[OFR2] CrN2W2Zr in P4mm: average volume per atom = 12 A^3/atom
[PET-OMAD-S (machine-learned potential)] AlMo5Si4 in P4/mmm: G_VRH = 26.97 GPa, Hill-averaged Young's modulus = 77.38 GPa, single-crystal elastic constant C11 = 204.6 GPa, single-crystal elastic constant C12 = 199.9 GPa, single-crystal elastic constant C13 = 189.5 GPa, single-crystal elastic constant C33 = 213.1 GPa